First-principles data

Crystal, Space group, Theory, Average volume per atom [Å3/atom]
rhombohedral BeCd4S4Se, "R3m, No. 160", DFT-PBEsol, 23.2